Simulation summary

- underdense amorphous InGaZnO4 of density 5.24 g/cm³, Ga atom (bonded to 5 O; 3.73 Å from the defect) at an O vacancy holding two H (charge 0; as two H on metals; the missing O was bonded to 2 In and 2 Zn; nearest metals In at 1.9 Å, In at 2.2 Å, Zn at 2.3 Å, Zn at 2.3 Å and Ga at 3.4 Å): r²SCAN (remark: not checked against measurements; a learned potential made the glass; with the core hole its sign may differ) initial-state Ga 1s binding-energy shift (relative to its element's mean in the defect-free film) -0.03 eV, initial-state Ga 1s binding-energy shift (relative to the same atom without the defect) 0.09 eV